Calculated properties

When the (100) facet of magnesium scandium sulfide (MgSc2S4) (Fd-3m) is calculated with r2SCAN, the surface energy is 0.62 J/m2.